DFT results

We ran DD-RSH-CAM with spin-orbit coupling on InGeTe3 in R-3 and found that its calculated excess of the least direct gap over the band gap by DD-RSH-CAM is 0.04 eV. In experiments on V2C (phase not stated), the density is 5.665 g/cm³ (X-ray). We ran LDA on zeta-Fe2N-type V2C and found that its density is 6.08 g/cm³, its energy above competing phases is -28 meV/atom and its states at Fermi level is 0.52 per eV per atom. We ran r2SCAN+rVV10 on In4HgSe3 in P1 (ISPIN = 1) and found that its calculated band gap is 0.0 eV. When LiNiNbO4 in P4322 is calculated with HSE06, the volume is 11 Å³/atom. When an interstitial nitrogen atom in Zr4Sr4O11 in Pm is calculated with r2SCAN, the binding energy of one added N atom is 3.98 eV, the volume that one added N atom takes up is 2.5 Å³ and the change of the cell's net moment with one N atom added is 1 μB. We ran r2SCAN on a neutral oxygen-site vacancy in Sr3GeO5 in I4cm and found that its change of the net moment by a vacancy is 0.00 μB. We ran r2SCAN+rVV10 on ordered ZnSiAs0.5P1.5 in C2 and found that its density-of-states mass of the electrons is 0.61 mₑ, its density-of-states mass of the holes is 0.48 mₑ, its electrons' least distance to the next band, among the states near their edge is 0.24 eV, its electron mass in the lightest direction is 0.29 mₑ, its electron mass in the heaviest direction is 0.53 mₑ and its distance from the electrons' edge to the other spin's is 0.00 eV. We ran LDA on AlIr2Y2 in Immm and found that its magnetic moment is 0.0 μB/atom.